DFT results

Calculations on an In atom (bonded to 6 O; 3.77 Å from the defect) at an O vacancy with one H 3.6 Å away (charge -1; as H on metal; the missing O was bonded to 2 In, 1 Ga and 1 Zn; the metals nearest to the vacant site are Zn at 1.8 Å, In at 1.8 Å, Zn at 2.5 Å, In at 2.7 Å and In at 3.5 Å) in amorphous InGaZnO_x (In/Ga/Zn molar ratio 4/1/1) with r2SCAN (remark: such values missed their lab check, which had only other elements; a learned potential made the glass; it may ionize in a larger cell; metals trap two of the electrons, and in HSE06 such forms are almost never as stable as charge +1) yield a quadrupole coupling C_Q of ¹¹⁵In of -167 MHz and a field-gradient asymmetry η of 0.56.
Calculations on an In atom (bonded to 5 O; 3.94 Å from the defect) at an O vacancy with one H 2.7 Å away (charge -1; as H on metal; the missing O was bonded to 3 In; the metals nearest to the vacant site are Ga at 1.6 Å, In at 2.1 Å, In at 2.1 Å, In at 2.2 Å and In at 3.9 Å) in amorphous InGaZnO_x (In/Ga/Zn molar ratio 10/1/1) with HSE06 on r²SCAN geometries (remark: such values missed their lab check, which had only other elements; a learned potential made the glass; it may ionize in a larger cell; metals trap two of the electrons, and in HSE06 such forms are almost never as stable as charge +1) yield a quadrupole coupling C_Q of ¹¹⁵In of -166 MHz.
With LAK on r²SCAN geometries, we obtain for an In atom (bonded to 6 O at 2.13 to 2.38 Å) in amorphous In-Ga oxide (In:Ga = 2:1) (defect-free, quenched sample 3) (remark: such values missed their lab check, which had only other elements; a learned potential made the glass) a quadrupole coupling C_Q of ¹¹⁵In of -93 MHz.
Calculations on an In atom (bonded to 6 O; 3.79 Å from the defect) at an O vacancy holding two H (charge 0; as two H on metals; the missing O was bonded to 1 In and 2 Ga; nearest metals Ga at 1.6 Å, Ga at 2.1 Å, In at 2.4 Å, Ga at 3.2 Å and Ga at 3.6 Å) in a-InGaO (In:Ga = 1:5) with LAK on r²SCAN geometries (remark: such values missed their lab check, which had only other elements; a learned potential made the glass) yield a quadrupole coupling C_Q of ¹¹⁵In of -208 MHz.
Calculations on an In atom (bonded to 5 O; 3.90 Å from the defect) at an O vacancy holding two H (charge +2; as one H on metal and a hydroxyl; the missing O was bonded to 3 In and 1 Ga; nearest metals In at 2.1 Å, In at 2.2 Å, Ga at 2.4 Å, In at 2.4 Å and Ga at 3.7 Å) in amorphous InGaZnO_x (In/Ga/Zn molar ratio 3/2/1) with LAK on r²SCAN geometries (remark: such values missed their lab check, which had only other elements; a learned potential made the glass) yield a quadrupole coupling C_Q of ¹¹⁵In of -85 MHz.
Calculations on an In atom (bonded to 4 O and 1 H; to 5 O without the defect; 1.91 Å from the defect) at interstitial H (charge -1; as H on metal; nearest metals In at 1.8 Å, In at 1.9 Å, In at 3.0 Å, In at 3.4 Å and Zn at 3.7 Å) in a-InZnO (In:Zn = 2:1) with r2SCAN (remark: such values missed their lab check, which had only other elements; a learned potential made the glass; usually not the lowest form at this charge; includes a lasting rearrangement of the glass) yield a quadrupole coupling C_Q of ¹¹⁵In of 99 MHz and a field-gradient asymmetry η of 0.72.
Calculations on an In atom (bonded to 6 O; 3.77 Å from the defect) at an O vacancy (charge +2; the missing O was bonded to 4 In; nearest metals In at 2.4 Å, In at 2.4 Å, In at 2.5 Å, In at 2.6 Å and Zn at 3.7 Å) in amorphous In-Zn oxide (In:Zn = 5:1) with HSE06 on r²SCAN geometries (remark: such values missed their lab check, which had only other elements; a learned potential made the glass; the sign means little, as η is near 1) yield a quadrupole coupling C_Q of ¹¹⁵In of 234 MHz.
Calculations on an In atom (bonded to 6 O; 3.64 Å from the defect) at an O vacancy holding one H (charge +1; as H on metal; the missing O was bonded to 3 In; nearest metals In at 2.1 Å, In at 2.2 Å, In at 2.3 Å, In at 3.1 Å and In at 3.2 Å) in amorphous-phase In2O3 with HSE06 on r²SCAN geometries (remark: such values missed their lab check, which had only other elements; a learned potential made the glass; the sign means little, as η is near 1) yield a quadrupole coupling C_Q of ¹¹⁵In of -297 MHz.
Calculations on an In atom (bonded to 6 O; 3.68 Å from the defect) at interstitial H (charge -1; as a hydroxyl; nearest metals In at 2.7 Å, Zn at 2.7 Å, Ga at 2.8 Å, Zn at 2.8 Å and Zn at 3.3 Å) in amorphous InGaZnO_x (In/Ga/Zn molar ratio 5/1/6) with HSE06 on r²SCAN geometries (remark: such values missed their lab check, which had only other elements; a learned potential made the glass; it may ionize in a larger cell; metals trap two of the electrons, and in HSE06 such forms are almost never as stable as charge +1; the sign means little, as η is near 1) yield a quadrupole coupling C_Q of ¹¹⁵In of -173 MHz.
With HSE06 on r²SCAN geometries, we obtain for an In atom (bonded to 5 O; 3.11 Å from the defect) at interstitial H (charge +1; as a hydroxyl; nearest metals In at 2.6 Å, Ga at 2.6 Å, Ga at 2.7 Å, In at 2.9 Å and In at 2.9 Å) in a-InGaO (In:Ga = 3:1) (remark: such values missed their lab check, which had only other elements; a learned potential made the glass) a quadrupole coupling C_Q of ¹¹⁵In of -100 MHz.
With r2SCAN, we obtain for an In atom (bonded to 5 O; 3.80 Å from the defect) at interstitial H (charge -1; as H on metal; nearest metals Zn at 1.6 Å, Zn at 2.4 Å, Zn at 2.4 Å, Zn at 2.7 Å and Zn at 3.2 Å) in a-InZnO (In:Zn = 1:3) (remark: such values missed their lab check, which had only other elements; a learned potential made the glass; usually not the lowest form at this charge; includes a lasting rearrangement of the glass; the sign means little, as η is near 1) a quadrupole coupling C_Q of ¹¹⁵In of 335 MHz and a field-gradient asymmetry η of 0.97.
With LAK on r²SCAN geometries, we obtain for an In atom (bonded to 6 O at 2.06 to 2.28 Å) in amorphous In-Ga oxide (In:Ga = 1:2) (defect-free, quenched sample 5) (remark: such values missed their lab check, which had only other elements; a learned potential made the glass) a quadrupole coupling C_Q of ¹¹⁵In of -184 MHz.
Calculations on an In atom (bonded to 6 O; 3.37 Å from the defect) at an O vacancy holding one H (charge -1; as H on metal; the missing O was bonded to 1 In, 1 Ga and 2 Zn; nearest metals Zn at 1.9 Å, Zn at 2.0 Å, Ga at 2.2 Å, In at 2.2 Å and Ga at 3.4 Å) in amorphous InGaZnO_x (In/Ga/Zn molar ratio 1/4/1) with LAK on r²SCAN geometries (remark: such values missed their lab check, which had only other elements; a learned potential made the glass; metals trap two of the electrons, and in HSE06 such forms are almost never as stable as charge +1; includes a lasting rearrangement of the glass; the sign means little, as η is near 1) yield a quadrupole coupling C_Q of ¹¹⁵In of -243 MHz.
Calculations on an In atom (bonded to 6 O; 3.95 Å from the defect) at an O vacancy holding one H (charge +1; as H on metal; the missing O was bonded to 2 In and 2 Zn; nearest metals Zn at 1.8 Å, In at 2.2 Å, In at 2.2 Å, Zn at 2.9 Å and Zn at 3.5 Å) in amorphous InGaZnO_x (In/Ga/Zn molar ratio 5/1/3) with LAK on r²SCAN geometries (remark: such values missed their lab check, which had only other elements; a learned potential made the glass) yield a quadrupole coupling C_Q of ¹¹⁵In of -136 MHz.
With r2SCAN, we obtain for an In atom (bonded to 6 O; 2.57 Å from the defect) at interstitial H (charge +1; as a hydroxyl; nearest metals Zn at 2.2 Å, Zn at 2.5 Å, In at 2.6 Å, In at 2.6 Å and In at 2.8 Å) in a-InZnO (In:Zn = 1:2) (remark: such values missed their lab check, which had only other elements; a learned potential made the glass) a quadrupole coupling C_Q of ¹¹⁵In of -102 MHz and a field-gradient asymmetry η of 0.33.
With LAK on r²SCAN geometries, we obtain for an In atom (bonded to 5 O; 3.57 Å from the defect) at interstitial H (charge -1; as a hydroxyl; nearest metals In at 2.7 Å, Zn at 2.7 Å, Zn at 2.7 Å, Ga at 2.9 Å and Zn at 3.0 Å) in amorphous InGaZnO_x (In/Ga/Zn molar ratio 2/1/2) (remark: such values missed their lab check, which had only other elements; a learned potential made the glass; metals trap two of the electrons, and in HSE06 such forms are almost never as stable as charge +1; includes a lasting rearrangement of the glass) a quadrupole coupling C_Q of ¹¹⁵In of 101 MHz.
With r2SCAN, we obtain for an In atom (bonded to 5 O; 2.81 Å from the defect) at an O vacancy holding two H (charge 0; as two H on metals; the missing O was bonded to 3 In and 1 Zn; nearest metals Zn at 2.3 Å, In at 2.3 Å, In at 2.4 Å, In at 2.5 Å and In at 3.0 Å) in amorphous InGaZnO_x (In/Ga/Zn molar ratio 1/3/6) (remark: such values missed their lab check, which had only other elements; a learned potential made the glass) a quadrupole coupling C_Q of ¹¹⁵In of -157 MHz and a field-gradient asymmetry η of 0.23.
With LAK on r²SCAN geometries, we obtain for an In atom (bonded to 5 O; to 4 O without the defect; 2.72 Å from the defect) at interstitial H (charge -1; as a hydroxyl; nearest metals Ga at 2.5 Å, In at 2.6 Å, In at 2.7 Å, In at 3.0 Å and In at 3.2 Å) in amorphous InGaZnO_x (In/Ga/Zn molar ratio 2/3/1) (remark: such values missed their lab check, which had only other elements; a learned potential made the glass; it may ionize in a larger cell; metals trap two of the electrons, and in HSE06 such forms are almost never as stable as charge +1) a quadrupole coupling C_Q of ¹¹⁵In of -230 MHz.
Calculations on an In atom (bonded to 6 O; 3.94 Å from the defect) at interstitial H (charge -1; as a hydroxyl; nearest metals Ga at 2.4 Å, Ga at 2.4 Å, In at 3.0 Å, In at 3.0 Å and Zn at 3.3 Å) in amorphous InGaZnO_x (In/Ga/Zn molar ratio 3/1/1) with HSE06 on r²SCAN geometries (remark: such values missed their lab check, which had only other elements; a learned potential made the glass; metals trap two of the electrons, and in HSE06 such forms are almost never as stable as charge +1; includes a lasting rearrangement of the glass) yield a quadrupole coupling C_Q of ¹¹⁵In of 210 MHz.
Calculations on an In atom (bonded to 5 O; to 6 O without the defect; 2.45 Å from the defect) at an O vacancy (charge +2; the missing O was bonded to 2 In and 2 Ga; nearest metals Ga at 2.0 Å, Ga at 2.1 Å, In at 2.4 Å, In at 2.5 Å and Ga at 3.2 Å) in a-InGaO (In:Ga = 1:1) with LAK on r²SCAN geometries (remark: such values missed their lab check, which had only other elements; a learned potential made the glass) yield a quadrupole coupling C_Q of ¹¹⁵In of -252 MHz.
With LAK on r²SCAN geometries, we obtain for an In atom (with a share of the trapped electrons; neighbours O at 2.10, 2.30, 2.30, 2.39 and 2.43 Å; nearest metal In at 2.73 Å; 1.76 Å from the defect) at an O vacancy with one H 2.2 Å away (charge -1; as H on metal; the missing O was bonded to 1 Ga and 2 Zn; the metals nearest to the vacant site are In at 1.6 Å, In at 1.8 Å, Ga at 2.5 Å, Zn at 2.6 Å and Zn at 3.2 Å) in amorphous In-Ga-Zn oxide (In:Ga:Zn = 2:1:3) (remark: such values missed their lab check, which had only other elements; a learned potential made the glass; the structure isn't a minimum in HSE06; metals trap two of the electrons, and in HSE06 such forms are almost never as stable as charge +1; includes a lasting rearrangement of the glass) a quadrupole coupling C_Q of ¹¹⁵In of -441 MHz and a field-gradient asymmetry η of 0.26.